At the HISS level, a V_Pd^{0} center (next to 2 Co, 6 Ni and 4 Pd) in Co2Pd3Ni3 in Cm (24-atom cell) (remark: doubtful: the cells may be in different spin or electronic states, so their differences needn't come from the stated change) shows a density of electronic states g(E) within roughly 0.4 eV on either side of the Fermi level of 0.260 states/eV per atom, a degree of spin polarisation around EF of -21.75 %, a cell spin magnetic moment of 21.17 μ_B and a maximum site-projected spin moment of 2.041 μ_B.
At the GGA-PBEsol level, Mo8Co3Ir5 in Fmm2 shows a density of electronic states g(E) within roughly 0.4 eV on either side of the Fermi level of 0.826 states/eV per atom and a MoIr–MoCo mixing energy (Pmma endmembers as reference) of 13.97 meV atom⁻¹.
According to HSE06, a Zn_Al center in CoAl2 in P4/mmm (1 in 16) has a density of electronic states g(E) within roughly 0.4 eV on either side of the Fermi level of 0.263 states/eV per atom.
At the r²SCAN level, Al substituting for Si in Ti6GaSi in P-6m2 (1 in 6) shows a density of electronic states g(E) within roughly 0.4 eV on either side of the Fermi level of 0.854 states/eV per atom.
At the HSE06 level, a Te_Bi center (next to 3 Al and 1 Ga) in ordered Ga0.5Al0.5Bi in R3m (1 in 14) shows a density of electronic states g(E) within roughly 0.4 eV on either side of the Fermi level of 0.119 states/eV per atom.
According to r²SCAN, a W_Pd center in PdAl in P2_13 (1 in 16) has a density of electronic states g(E) within roughly 0.4 eV on either side of the Fermi level of 0.324 states/eV per atom.
At the HSE06 level, a V_Hf^{0} center (6-fold site) in Hf3Co4Si4 in Immm (33-atom cell) shows a density of electronic states g(E) within roughly 0.4 eV on either side of the Fermi level of 0.433 states/eV per atom.
At the r2SCAN+SOC level, La2Pt4InSi3 in C222 shows a density of electronic states g(E) within roughly 0.4 eV on either side of the Fermi level of 0.493 states/eV per atom.
According to TPSS, an Al_Ge center (next to 3 Ir and 6 Mg) in MgIrGe in P-62m (1 in 9) has a density of electronic states g(E) within roughly 0.4 eV on either side of the Fermi level of 0.334 states/eV per atom.
According to BEEF-vdW, Mg3Ru3Ga2B in P31m has a density of electronic states g(E) within roughly 0.4 eV on either side of the Fermi level of 0.542 states/eV per atom.
According to OFR2, Ti3AlC in Pm-3m has a density of electronic states g(E) within roughly 0.4 eV on either side of the Fermi level of 0.685 states/eV per atom.
According to MS-B86bl, rocksalt ScS has a density of electronic states g(E) within roughly 0.4 eV on either side of the Fermi level of 0.533 states/eV per atom.
According to MS2, Hf3Ir2PdZnIn2 in Amm2 has a density of electronic states g(E) within roughly 0.4 eV on either side of the Fermi level of 0.480 states/eV per atom.
According to optB88-vdW, a Cd_Zn center (12-fold site) in Ti3Zn3N in Fd-3m (1 in 12) has a density of electronic states g(E) within roughly 0.4 eV on either side of the Fermi level of 0.732 states/eV per atom.
According to optB86b-vdW, CaPt2O4 in P4_2/mmc has a density of electronic states g(E) within roughly 0.4 eV on either side of the Fermi level of 0.626 states/eV per atom.
At the r2SCAN+SOC level, Ag substituting for Mg in Mg2Sc3Cu in P4/mmm (1 in 8) shows a density of electronic states g(E) within roughly 0.4 eV on either side of the Fermi level of 0.848 states/eV per atom.
At the r2SCAN+rVV10 level, TiMo2Al8 in Cm shows a density of electronic states g(E) within roughly 0.4 eV on either side of the Fermi level of 0.405 states/eV per atom.
According to r²SCAN, a neutral Au vacancy in Sr2Au in I4/mcm (24-atom cell) has a density of electronic states g(E) within roughly 0.4 eV on either side of the Fermi level of 0.771 states/eV per atom.
According to r2SCAN+rVV10, a V_Ba^{0} center (site 2 of 2) in Ba3YHf2O9 in P-3m1 (30-atom cell) has a density of electronic states g(E) within roughly 0.4 eV on either side of the Fermi level of 0.856 states/eV per atom.
According to r²SCAN, a Sb_Pd^{0} center (5-fold site) in Sr2CaPd3Sb4 in P-4m2 (30-atom cell) has a density of electronic states g(E) within roughly 0.4 eV on either side of the Fermi level of 0.405 states/eV per atom.
At the GGA-PBEsol level, an Ir_Pt center in PtPd3P in C2/m (1 in 6) shows a density of electronic states g(E) within roughly 0.4 eV on either side of the Fermi level of 0.510 states/eV per atom.
According to r²SCAN, NiAl in I4_1/amd has a density of electronic states g(E) within roughly 0.4 eV on either side of the Fermi level of 0.263 states/eV per atom.
At the GGA-PBEsol level, Ba2La6Te3S5 in Imm2 shows a density of electronic states g(E) within roughly 0.4 eV on either side of the Fermi level of 0.520 states/eV per atom and a BaLa3Te4–BaLa3S4 mixing energy (Cmmm endmembers as reference) of 110.8 meV atom⁻¹.
At the r²SCAN level, a neutral Ag vacancy (5-fold site) in Ca2MgAg3Al4 in P-4m2 (30-atom cell) shows a density of electronic states g(E) within roughly 0.4 eV on either side of the Fermi level of 0.497 states/eV per atom.
According to GGA-PBEsol, Sc4Ir2Pt in R-3m has a density of electronic states g(E) within roughly 0.4 eV on either side of the Fermi level of 0.499 states/eV per atom.
At the r²SCAN level, a Pt_Ni center in Fe3Co3Ni2 in R-3m (25% Pt) shows a density of electronic states g(E) within roughly 0.4 eV on either side of the Fermi level of 0.895 states/eV per atom, a degree of spin polarisation around EF of -70.19 %, a cell spin magnetic moment of 30.99 μ_B and a maximum site-projected spin moment of 3.020 μ_B.
At the r²SCAN level, a V_Ca^{0} center in Ca2LaAl9 in C2/m (36-atom cell) shows a density of electronic states g(E) within roughly 0.4 eV on either side of the Fermi level of 0.437 states/eV per atom.
According to GGA-PBEsol, ZrTa2MoC3 in Cm has a density of electronic states g(E) within roughly 0.4 eV on either side of the Fermi level of 0.332 states/eV per atom.
According to HSE06, a Br_Cl center in La5Sn3Cl in P6_3/mcm (1 in 4) has a density of electronic states g(E) within roughly 0.4 eV on either side of the Fermi level of 0.629 states/eV per atom.
According to r²SCAN, Au substituting for Zn in Ti2TaZn6 in P6/mmm (1 in 18) has a density of electronic states g(E) within roughly 0.4 eV on either side of the Fermi level of 0.621 states/eV per atom.
According to GGA-PBEsol, W3FeB3 in Cmcm has a density of electronic states g(E) within roughly 0.4 eV on either side of the Fermi level of 0.516 states/eV per atom.
According to mBEEF, Cr8C5P3 in C2 has a density of electronic states g(E) within roughly 0.4 eV on either side of the Fermi level of 0.528 states/eV per atom.